DFT results

At the LDA level, a freestanding sheet of ordered W₀.₅Mo₀.₅Se₂ (biaxial in-plane strain ε = +1%) shows a calculated band gap of 1.49 eV.
According to r2SCAN, ordered Ga₀.₈In₀.₂N [R-3m] has a calculated band gap of 1.00 eV. Experimentally, Ga0.8In0.2N (alloy, P63mc) has a band gap of 2.4 eV (film, 298 K, n-type, corrected for Fermi energy using interpolated electron mass, resonant Raman scattering).
According to optB88-vdW, Bi1 O2 Se2 Ta1 [Cmmm] has a calculated band gap of 0.00 eV.
At the PW91 level, Hf1 Mo2 N2 W1 [P4mm] shows a calculated band gap of 0.00 eV.
According to r2SCAN+rVV10, AgInBi [Imm2] has a calculated band gap of 0.00 eV.
At the PBEsol level, Cu1 Na1 O8 Re2 [I-4] shows a calculated band gap of 2.01 eV.
According to PBEsol, Ca1 Cu1 Mg1 O3 [Imm2] (at 12 GPa) has a calculated band gap of 0.00 eV.
At the PW91 level, As4 Si3 [P6₃/m] shows a calculated band gap of 0.00 eV.